Simulation summary

SrYNiCoO5 in P4mm; r2SCAN; mass density 5.75 g/cm³; E_coh 5.62 eV per atom; D(E_F) 0.21 per eV per atom
K2CaMgBi2 in Pccm; r2SCAN+rVV10; mass density 4.25 g/cm³; decomposition energy (negative if stable) 13 meV per atom; E_coh 2.56 eV per atom
Tl2TaWO6 in Imma; r2SCAN+U; mass density 9.67 g/cm³; D(E_F) 0.108 per eV per atom
triclinic Cr3O8 in #2; PBE+U; mass density 2.64 g/cm³
triclinic NiCo(OH)6 in #1; r2SCAN+U+rVV10; mass density 3.88 g/cm³; decomposition energy (negative if stable) 44 meV per atom
orthorhombic Zr3ON3Br in #63; r2SCAN+rVV10; mass density 5.66 g/cm³; E_coh 6.77 eV per atom
rhombohedral Mn4Ni4PtGa in #166; r2SCAN; mass density 9.27 g/cm³; decomposition energy (negative if stable) 49 meV per atom; E_coh 4.38 eV per atom; D(E_F) 0.70 per eV per atom
Li2InAlSn2 in P-4m2; r2SCAN; mass density 4.62 g/cm³; E_coh 2.87 eV per atom
MoSi2-type Hf2Cu in #139; PBE; mass density 12.33 g/cm³; decomposition energy (negative if stable) -53 meV per atom; E_coh 5.61 eV per atom; D(E_F) 0.49 per eV per atom
AuInBi in F-43m; r2SCAN; mass density 10.82 g/cm³; E_coh 2.77 eV per atom; D(E_F) 0.58 per eV per atom
Ta3B8 in Fmmm; r2SCAN; mass density 9.93 g/cm³; E_coh 7.29 eV per atom; D(E_F) 0.17 per eV per atom
hexagonal Na2PdGe in #194; r2SCAN; mass density 4.31 g/cm³; E_coh 2.77 eV per atom; D(E_F) 0.65 per eV per atom
KCoSnO4 in P2/c; r2SCAN+U; mass density 4.71 g/cm³; decomposition energy (negative if stable) 24 meV per atom
Ca5Fe3O10 in P4/mmm; r2SCAN; mass density 4.02 g/cm³; decomposition energy (negative if stable) 35 meV per atom; E_coh 5.46 eV per atom; D(E_F) 0.06 per eV per atom
tetragonal Mn5SiB2 in #140; r2SCAN; mass density 6.64 g/cm³; E_coh 4.50 eV per atom; D(E_F) 0.52 per eV per atom
LuAgSn2 in P4/mmm; r2SCAN; mass density 9.54 g/cm³; decomposition energy (negative if stable) 73 meV per atom; E_coh 3.77 eV per atom; D(E_F) 0.40 per eV per atom
paraelectric hexagonal YMO; r2SCAN+U; mass density 5.10 g/cm³; vs expt.: YMnO3 (hexagonal, P63cm): density 5.14 g/cm³ (single crystal)
BAsO3 in P1; r2SCAN; mass density 1.91 g/cm³; decomposition energy (negative if stable) 32 meV per atom
tetragonal CoMnO4 in #113; r2SCAN; mass density 5.58 g/cm³; E_coh 4.76 eV per atom; D(E_F) 0.051 per eV per atom
monoclinic sodium azide (NaN3) in #12; r2SCAN+rVV10; mass density 2.00 g/cm³; decomposition energy (negative if stable) -17 meV per atom; E_coh 4.05 eV per atom; vs expt.: NaN3 (F5_1, trigonal, R-3m): density 1.846 g/cm³
tetragonal cesium tetrachloropalladate(II) (Cs2PdCl4) in #123; r2SCAN+rVV10; mass density 3.39 g/cm³; decomposition energy (negative if stable) 8 meV per atom; E_coh 3.30 eV per atom; vs expt.: density 3.39 g/cm³ (tetragonal)
monoclinic Li7Ag5S6 in #5; r2SCAN+rVV10; mass density 4.16 g/cm³; E_coh 3.44 eV per atom
tetragonal RbTl2Al2F9 in #100; r2SCAN; mass density 5.82 g/cm³; decomposition energy (negative if stable) 43 meV per atom; E_coh 4.63 eV per atom
orthorhombic TiRe3B2 in #42; r2SCAN; mass density 15.06 g/cm³; decomposition energy (negative if stable) 85 meV per atom; E_coh 7.09 eV per atom; D(E_F) 0.62 per eV per atom